DFT results

DFT (PBEsol) predicts that InNiF3 (Pm-3m) has an average volume per atom of 13.2 A^3/atom.